Q: What does r²SCAN give for the (110) surface plane of potassium scandium fluoride K₃ScF₆ in Ia3̄, no. 206?
A: The γ_surf is 0.38 J/m^2.